crystal & space group & system & method & D(E) averaged from about 0.2 eV below to about 0.2 eV above E$_{F}$ [states/eV per atom] \\
\hline
tetragonal Y$_{2}$LiSb$_{4}$ & P-4m2, No. 115 & keeping the Y$_{2}$ZnSb$_{4}$ lattice & DFT-PBEsol & 0.349 \\